First-principles data

bare TiN(111), ending in Ti, surface Ti atom (bonded to 3 N, and to O and Ru of the adsorbate; 0.2 Å above the adsorbate-free surface's top heavy atom) beside reacted RuO4 (split into Ru (on Ti) and 4 × O (on Ti)), coverage 1.08 per nm² by r2SCAN+rVV10 (remark: other products may be lower) → smallest bond length d(Ti–N) 2.09 Å, length of the longest titanium–nitrogen bond 2.26 Å, Ti–O bond length to the adsorbate 2.00 Å, Ti–Ru bond length to the adsorbate 2.43 Å